DFT results

C7H8O4 (P2_1/c) by r2SCAN+rVV10 → shortest C–H bond length 1.09 Å, shortest C–O bond length 1.20 Å, smallest carbon–carbon separation d_min 1.49 Å
RuMo2Se4 (P1) by DFT (r2SCAN) → shortest Ru–Se bond length 2.46 Å, shortest Mo–Se bond length 2.52 Å
C6H15N3OP2 (P-3) by r2SCAN+rVV10 → shortest C–H bond length 1.09 Å, shortest C–N bond length 1.46 Å, shortest P–O bond length 1.49 Å, shortest P–N bond length 1.71 Å
Sr2CdO2Br2 (C2/m) by DFT (r2SCAN) → shortest Cd–O bond length 2.03 Å, shortest Sr–O bond length 2.40 Å, shortest Cd–Br bond length 3.15 Å
RbTlS4 (P1) by r2SCAN+rVV10 → smallest sulfur–sulfur separation d_min 2.05 Å, shortest Tl–S bond length 2.89 Å, shortest Rb–S bond length 3.30 Å
AgCuMgF6 (P-31c) by DFT (r2SCAN) → shortest Cu–F bond length 1.92 Å, shortest Mg–F bond length 1.99 Å, shortest Ag–F bond length 2.35 Å
C11H18Cl3N3O3 (Pc) by r2SCAN+rVV10 → shortest H–N bond length 1.01 Å, shortest C–H bond length 1.08 Å, shortest C–O bond length 1.23 Å, smallest carbon–carbon separation d_min 1.51 Å, shortest C–Cl bond length 1.79 Å
K3Co2O4 (C2/c) by r2SCAN+U → shortest Co–O bond length 1.82 Å, shortest K–O bond length 2.60 Å
NdDyS3 (Pnma) by DFT (r2SCAN) → shortest Dy–S bond length 2.74 Å, shortest Nd–S bond length 2.82 Å
AgIn2Ga (Amm2) by DFT (r2SCAN) → shortest Ag–Ga bond length 2.69 Å, shortest In–Ga bond length 2.78 Å, shortest Ag–In bond length 2.80 Å
C18H12N2O4 (P-1) by r2SCAN+rVV10 → shortest C–H bond length 1.08 Å, shortest C–N bond length 1.15 Å, shortest C–O bond length 1.21 Å, smallest carbon–carbon separation d_min 1.39 Å
Mg2RhAg (P4/mmm) by DFT (r2SCAN) → shortest Mg–Ag bond length 2.75 Å, shortest Mg–Rh bond length 2.75 Å
V2NiPt6 (Fmmm) by DFT (r2SCAN) → shortest V–Pt bond length 2.61 Å, shortest Ni–Pt bond length 2.63 Å
C14H18Cl2N2S2 (P2_1/c) by r2SCAN+rVV10 → shortest H–N bond length 1.06 Å, shortest C–H bond length 1.08 Å, shortest C–N bond length 1.34 Å, shortest C–S bond length 1.81 Å, shortest H–Cl bond length 1.95 Å
La4Ge2SeS (P2/m) by r2SCAN+rVV10 → shortest La–Ge bond length 3.03 Å, shortest La–S bond length 3.08 Å, shortest La–Se bond length 3.11 Å
CrNi2Pd (P4/mmm) by DFT (r2SCAN) → shortest Cr–Ni bond length 2.54 Å, smallest palladium–palladium separation d_min 2.59 Å